WCl5 adsorbed on bare Co(0001) (0.84 nm² cell) was studied in r²SCAN+rVV10 (remark: its electronic state is in doubt), where its shortest tungsten–cobalt distance, from the molecule to the surface equals 2.46 Å, its shortest chlorine–cobalt distance, from the molecule to the surface equals 2.32 Å, its largest relative W–Cl bond length change (elongation) in the adsorbed molecule equals 12 % and its net Bader charge on the adsorbed molecule equals -1.13 e.